crystal, symmetry, case, theory, remark, result
c-Si, -, "complex of a hydrogen interstitial defect and an iron interstitial defect, μ_tot(q = +2) = 3 μB, μ_tot(q = +1) = 2 μB, q = +2 in a metastable atomic configuration", HSE06 hybrid DFT, such values missed their lab check, "relaxation energy in charge state +2, from the equilibrium geometry of charge state +1 0.20 eV; Huang–Rhys factor on the q = +2 potential energy surface, starting from the q = +1 structure 11; ħω_eff, charge state q = +2, along the +2/+1 configuration coordinate 19 meV; relaxation energy in charge state +1, from the equilibrium geometry of charge state +2 0.23 eV; Huang–Rhys factor on the q = +1 potential energy surface, starting from the q = +2 structure 8.6; ħω_eff, charge state q = +1, along the +2/+1 configuration coordinate 27 meV"
"aqueous conversion of [Ta(C5HF6O2)(OH)4] (distorted octahedral, singlet, ligand bound by 2 carbonyl O) to [Ta(C5HF6O2)(OH)4(H2O)] (octahedral, singlet, ligand bound by 1 carbonyl O)", -, "balanced by liquid water; ligand, in any protonation state: hexafluoroacetylacetonate", PBE0-D3(BJ)/SMD//B3LYP-D4 with no outer waters, not checked against measurements, standard Gibbs free energy change at 25 °C 24.0 kJ mol⁻¹
fluorinated (111)-oriented slab of bixbyite In2O3 with 3.4 × 10¹⁴ fluorine atoms per cm², -, "reaction In* + PMe3(g) → In(PMe3)* at a top In atom (originally bonded to 3 O and 3 F), 1.78 nm² surface cell", ωB97M-V//r2SCAN+rVV10, not checked against measurements; a state may be metastable, energy of reaction for ligand uptake -1.33 eV
TiF3⁺ + OH + 2e⁻ channel in electron ionization of gas-phase TiF3(OH), -, -, PBE0-D3(BJ)//ωB97X-D3(BJ), not checked against measurements, reaction threshold energy from thermochemistry at 0 K 13.82 eV
"Ni(CH2CHCH2)Cp + AlH(CH3)2 → NiHCp + Al(CH2CHCH2)(CH3)2 (ligand exchange, gas phase)", -, -, PBE0-D3(BJ)//ωB97X-D3(BJ), not checked against measurements, ΔH_r(T = 298 K) 73.1 kJ mol⁻¹
CH3CH2CH3* → CH3CHCH3* + H* on the Si/Ti-terminated C54-TiSi2(131) surface (lattice parameters a < b < c), -, -, RPBE//rev-vdW-DF2, -, E_a from the adsorbed reactant 1.17 eV; transition-state energy relative to the gas-phase reactant 1.13 eV
"H solute occupying an interstitial site at a Σ75 (3 -4 0)/(2 -11 10) asymmetric boundary in bcc Mo, θ = 52.2°", -, "site no. 66 of 210 in order of increasing energy from a machine-learning potential, 0.67 solutes per nm²", DFT (PBEsol), not checked against measurements, "ΔE_seg (reference: solute at its most stable site in bulk Mo, negative = favourable) -0.46 eV"
the aqueous cleavage of the Si-Si bond of SiH2(SiH3)-SiH3 (a cluster model of silicon) by water (helped by ethylenediamine), -, "3 further explicit waters, etchant at 1 mol/L, associative path", r2SCAN-D4/SMD//B3LYP-D4, this method missed its lab check, "free energy of the H-transfer transition state TS4 relative to the isolated reactants at 25 °C 51.6 kJ mol⁻¹; relative Gibbs energy of the post-reaction complex (25 °C, separated reactants as zero) -40.9 kJ mol⁻¹"
gas-phase reaction SiH3Br⁻ → SiH3 + Br⁻, -, -, ωB97M-V//ωB97X-D3(BJ), not checked against measurements; the ion is at best metastable, 0 K dissociation energy 0.64 eV
gas-phase reaction CH3NHCH2CH2N(CH3)CH3 → CH3N(CH3)CH2CH2NCH2 + H2, -, -, r2SCAN+rVV10//PBE0-D3(BJ), the same calculation in ωB97M-V missed its lab check on main-group barriers, ΔH‡ at 298 K for one step 260.0 kJ mol⁻¹
amorphous In-Ga-Zn oxide (In:Ga:Zn = 1:3:6), -, "O atom (bonded to 1 Ga and 3 Zn; 2.61 Å from the defect) at interstitial H (charge -1; as H on metal; nearest metals Zn at 1.6 Å, Zn at 1.7 Å, Ga at 2.3 Å, Zn at 2.8 Å and In at 3.1 Å)", r2SCAN meta-GGA, "not checked against measurements; a learned potential made the glass; usually not the lowest form at this charge; without the cell's charged background, about 0.2 eV higher per unit of positive charge; with the core hole its sign may differ", initial-state O 1s core-level binding energy shift relative to the O average in the defect-free film -0.27 eV; defect-induced initial-state shift in the O 1s binding energy of the same atom -0.32 eV
the gas-phase reaction [LaI3]2 → 2 LaI3, -, -, a collision-limit estimate on r2SCAN-D4//PBE0-D3(BJ), not checked against measurements, log10 of an upper bound on the high-pressure rate constant in s⁻¹ at 200 °C -0.7; log10 of an upper bound on the high-pressure rate constant in s⁻¹ at 300 °C 2.9; log10 of an upper bound on the high-pressure rate constant in s⁻¹ at 400 °C 5.4
parallel bilayer of WS2 with its upper layer shifted 1/6 of the cell's long diagonal from AbA AbA stacking, -, "at +1% biaxial strain, sites lettered from the bottom, anions in capitals, AbA BcB is at 1/3", r2SCAN+rVV10, not checked against measurements, relative stacking energy (AbA BcB set to zero) 42.92 meV per unit cell; vertical distance between the nearest atomic planes of adjacent layers 3.470 Å; dipole potential step (upper vacuum relative to lower vacuum) -9.2 mV
isolated Ni⁰–Ru⁰ atom pair, -, "lowest-energy electronic solution found, vs. two non-interacting atoms", scalar-relativistic PBE0, not checked against measurements, interaction energy ΔE_int at 0.7 Å 549.8 eV; interaction energy ΔE_int at 0.8 Å 311.6 eV; interaction energy ΔE_int at 0.9 Å 183.7 eV; interaction energy ΔE_int at 1 Å 110.5 eV; interaction energy ΔE_int at 1.1 Å 66.56 eV; interaction energy ΔE_int at 1.2 Å 39.81 eV
β-Si3N4, P63/m, "substitutional carbon impurity at the silicon site, charge state -2, off-center C, free-carrier scattering neglected, defect concentration 1×10²⁰ cm⁻³", PBEsol (partly with r2SCAN force constants) + T-matrix and Boltzmann transport, the same calculation in r2SCAN missed its lab check on dopants that give free carriers; the defect's scattering is probably a little low; this method makes the pure crystal's conductivity far too high, ⟨τ_ph-def⁻¹⟩ at 2 THz (IFC perturbation only) 0.63 ns⁻¹; ⟨τ_ph-def⁻¹⟩ at 3 THz (IFC perturbation only) 5.1 ns⁻¹; ⟨τ_ph-def⁻¹⟩ at 4 THz (IFC perturbation only) 11 ns⁻¹; ⟨τ_ph-def⁻¹⟩ at 6 THz (IFC perturbation only) 110 ns⁻¹; ⟨τ_ph-def⁻¹⟩ at 8 THz (IFC perturbation only) 140 ns⁻¹; ⟨τ_ph-def⁻¹⟩ at 12 THz (IFC perturbation only) 130 ns⁻¹
Al on Zr's site in a stack of orthorhombic Hf0.5Zr0.5O2 between W(001) electrodes with 6.0 more O per nm², -, "3.1 Å into the orthorhombic Hf0.5Zr0.5O2 from the electrode's terminating plane at interface 1, site bound to 7 O atoms, 7.5×10¹³/cm²", LAK, one site in one model; far spins add noise; not checked against measurements, E_f(E_F = electrode Fermi level) vs. fcc Al and hcp Zr 1.49 eV
NbN, P-6m2, "vacancy-mediated silicon diffusion, occupying the Nb lattice site, associated with a missing Nb atom", PBEsol on r2SCAN geometries, not checked against measurements; activation energies built on it missed their lab check, "activation energy for migration within the (001) plane 3.31 eV; upper bound on the migration barrier for three-dimensional diffusion 3.86 eV; highest transition-state energy among the impurity hops, referenced to the ground-state impurity–vacancy complex 3.31 eV"
+2 charged peroxide defect (self-trapped holes) in amorphous InGaZnO4, -, "residing within a few Å of an O atom with states at the top of the valence band, original first shell: 1 Ga at 1.87 Å, 2 Zn at 1.94 and 2.07 Å", r2SCAN meta-GGA, "a learned potential made the glass; not checked against measurements, and a related check on crystals missed; a single hole may be bound too weakly; one site in one model", (2+/+) CTL below the CBM 1.30 eV; (2+/+) CTL above the VBM 0.06 eV
"TaCl5 adsorbed on clean Ge(100)-(2×2), primitive cell, buckled dimers", -, "intact molecule, surface coverage 0.78 nm^-2", r2SCAN+rVV10, -, closest bonding distance of adsorbate Ta to surface Ge 2.73 Å; closest bonding distance of adsorbate Cl to surface Ge 2.37 Å; largest Δd(Ta-Cl) on adsorption 0.403 Å
dissociation of adsorbed CN into C* and N* on Cu(111), -, -, harmonic transition-state theory on RPBE//rev-vdW-DF2, the surface itself rearranges; a lower minimum than the products' lies just after the saddle, "log10(k_rev/s⁻¹) at 300 °C, per site at unit coverages 7.3"
wurtzite AlN, P63mc, "Sr on Al's site, in its lowest form at each charge", DD-r2SCAN, not checked against measurements, "P_min (q = 0), lowest principal value of the elastic dipole tensor P_ij (P > 0 for expansion) 19.3 eV; intermediate principal elastic dipole component, charge 0 (sign convention: positive = expansive) 22.5 eV; largest principal value of the elastic dipole tensor in charge state 0 (positive for lattice expansion) 25.3 eV"
Al(C2H5)3 adsorbed on Al-terminated θ-CuAl2(001) precovered with 1.1 acac per nm², -, "1.83 nm² cell, acac: acetylacetonate", rev-vdW-DF2, this method missed its lab check on clean surfaces; the surface itself rearranges; it may split as it lands, adsorbate binding energy (negative = attractive) -1.44 eV
bare tungsten(110), -, "reaction HfCp(NMe2)3 → Hf(C5H5)(NMe2)2* + NMe2* (HfCp(NMe2)3 = (cyclopentadienyl)tris(dimethylamido)hafnium) at a full inhibitor layer of N,N-dimethylaniline (bound by PhNMe2 → C8H10N* + ½ H2; 2.0 per nm²), 1.48 nm² surface unit cell, gas-phase pressure of 10 Pa", transition-state theory on r2SCAN+rVV10, "not checked against measurements; from a constrained structure, not a true saddle; with estimated vibrations", "log10(A / s⁻¹) for the reaction from the adsorbed state at 250 °C 8.2; log k (base 10, k in s⁻¹) for the surface reaction from the adsorbed state at 250 °C -55.5"
scission of surface-bound CCHCH2CCCHC into surface-bound CHCCCH2CHC and a carbon adatom on Ir(111), -, -, rev-vdW-DF2, not checked against measurements, ΔE_rxn (species adsorbed separately) 0.09 eV